According to DFT-LDA, Cd on the Al site (4-fold site) in intermetallic LaAl (Cmcm, no. 63) (6.25% Cd) has a N(E) within ~0.4 eV of E_F of 0.711 states/eV per atom. According to HSEsol, Bi substituting for Ge in Cu2ZnGeS2Te2 (Fmm2) (1 in 4) has a N(E) within ~0.4 eV of E_F of 0.209 states/eV per atom. According to r2SCAN meta-GGA, a neutral Ru monovacancy (next to 8 Al, 1 Ni and 5 Ru) in intermetallic Ru3CoNi2Al6 (Amm2, no. 38) (24-atom cell) has a N(E) within ~0.4 eV of E_F of 0.331 states/eV per atom. According to DFT (PBEsol), intermetallic MgYNiCu (F-43m, no. 216) has a N(E) within ~0.4 eV of E_F of 0.660 states/eV per atom. At the r2SCAN meta-GGA level, the niobium tungsten chromium nitride Nb4WCr3N4 (Amm2, no. 38) shows a N(E) within ~0.4 eV of E_F of 0.347 states/eV per atom. According to r2SCAN meta-GGA, neutral interstitial Sn in intermetallic Y3Pt12Sn (P4/mmm, no. 123) (32-atom cell) has a N(E) within ~0.4 eV of E_F of 0.388 states/eV per atom. At the DFT (PBEsol) level, LaScNi2Sn2 (C2/m) shows a N(E) within ~0.4 eV of E_F of 0.607 states/eV per atom. At the HSE06 hybrid DFT level, a neutral Sc antisite on the Zn site (site 1 of 3) in intermetallic ScAu4Zn3 (P4/mmm, no. 123) (32-atom cell) shows a N(E) within ~0.4 eV of E_F of 0.346 states/eV per atom. According to rMS-RPBEl, In on the Sn site in intermetallic Zr5ZnSn3 (P63/mcm, no. 193) (1 in 12) has a N(E) within ~0.4 eV of E_F of 0.739 states/eV per atom. According to r2SCAN meta-GGA, S substituting for As (site 2 of 2) in Y4SiAs2Se (I-4m2) (1 in 8) has a N(E) within ~0.4 eV of E_F of 0.170 states/eV per atom. According to DFT-LDA, a neutral C interstitial defect in CsCl-type YIn (32-atom cell) has a N(E) within ~0.4 eV of E_F of 0.583 states/eV per atom. According to HSE12s, Cl on the S site in titanium sulfide Ti5S4 (I4/m, no. 87) (1 in 12) has a N(E) within ~0.4 eV of E_F of 0.508 states/eV per atom. At the HSE06 hybrid DFT level, Sb on the Al site in titanium aluminum carbide Ti3AlC2 (P63/mmc, no. 194) (1 in 8) shows a N(E) within ~0.4 eV of E_F of 0.228 states/eV per atom. At the GAM level, Cd on the Ga site (14-fold site) in intermetallic Ru3PtGa4 (R-3m, no. 166) (1 in 16) shows a N(E) within ~0.4 eV of E_F of 0.496 states/eV per atom. According to DFT (PBEsol), a neutral Pt antisite on the Zn site in intermetallic HfRhPtZn (I-4m2, no. 119) (32-atom cell) has a N(E) within ~0.4 eV of E_F of 0.315 states/eV per atom. According to v2-sregTM, Ag on the Al site in MoSi2-type Au2Al (I4/mmm, no. 139) (1 in 9) has a N(E) within ~0.4 eV of E_F of 0.253 states/eV per atom. At the BEEF-vdW level, Zr on the Hf site in intermetallic Mg2HfIn (P4/mmm, no. 123) (1 in 8) shows a N(E) within ~0.4 eV of E_F of 0.469 states/eV per atom. According to r2SCAN meta-GGA, Rh on the Ni site in intermetallic TiCoNiCu (F-43m, no. 216) (1 in 8) has a N(E) within ~0.4 eV of E_F of 0.480 states/eV per atom. According to r2SCAN+SOC, Pb on the Ag site (site 2 of 4) in intermetallic AgAl (Fmm2, no. 42) (1 in 12) has a N(E) within ~0.4 eV of E_F of 0.352 states/eV per atom. At the DFT (PBEsol) level, a neutral Ti monovacancy in ordered Zr0.75Ti0.25N (P-1, no. 2) (32-atom cell) (remark: doubtful: it relaxed to a cell whose proportions differ from the given one's by over 8%) shows a N(E) within ~0.4 eV of E_F of 0.308 states/eV per atom. According to r2SCAN meta-GGA, Sn substituting for Al (site 1 of 3) in RhCo5Al6 (P4/mmm) (1 in 24) (remark: doubtful: the cells may be in different spin or electronic states, so their differences needn't come from the stated change) has a N(E) within ~0.4 eV of E_F of 0.279 states/eV per atom. At the WC level, CV2 (P-3m1) shows a N(E) within ~0.4 eV of E_F of 0.647 states/eV per atom. At the r2SCAN meta-GGA level, a neutral Pd monovacancy (next to 4 Fe and 8 Pd) in intermetallic Fe2Pd7 (Fmmm, no. 69) (27-atom cell) shows a N(E) within ~0.4 eV of E_F of 0.600 states/eV per atom, a spin polarization P close to the Fermi level of -50.15 %, a total spin moment per cell of 27.09 μB and a maximum local spin moment of 3.574 μB. At the SOGGA level, a neutral In interstitial in La3RhPt2In3 (P31m) (27-atom cell) (remark: doubtful: a label or description may not fit the structure that was computed) shows a N(E) within ~0.4 eV of E_F of 0.622 states/eV per atom. According to optB88-vdW, a neutral Bi monovacancy (site 1 of 2) in sodium ruthenium bismuth oxide NaRuBi2O6 (R3, no. 146) (30-atom cell) has a N(E) within ~0.4 eV of E_F of 0.512 states/eV per atom. At the MS0 level, AlB2-type MoB2 shows a N(E) within ~0.4 eV of E_F of 0.476 states/eV per atom. At the DFT (PBEsol) level, a neutral Ni antisite on the Nb site in intermetallic NbNi2 (I4/mmm, no. 139) (27-atom cell) shows a N(E) within ~0.4 eV of E_F of 0.759 states/eV per atom. According to r2SCAN meta-GGA, a neutral Y antisite on the Mg site in intermetallic MgYSc2Cu4 (R-3m, no. 166) (32-atom cell) has a N(E) within ~0.4 eV of E_F of 0.634 states/eV per atom. At the rVV10 level, the bismuth telluride Bi10Te3 (R-3m, no. 166) shows a N(E) within ~0.4 eV of E_F of 0.208 states/eV per atom. At the HSE06 hybrid DFT level, Cu11Ga3 (Pm) shows a N(E) within ~0.4 eV of E_F of 0.240 states/eV per atom. At the DFT (PBEsol) level, a neutral In monovacancy in intermetallic AuIn (P21/m, no. 11) (24-atom cell) (remark: doubtful: it relaxed to a cell whose proportions differ from the given one's by over 8%) shows a N(E) within ~0.4 eV of E_F of 0.327 states/eV per atom. According to r2SCAN+SOC, Pb on the Mg site (site 1 of 5) in intermetallic Mg12In3Bi (P4/mmm, no. 123) (1 in 24) has a N(E) within ~0.4 eV of E_F of 0.361 states/eV per atom.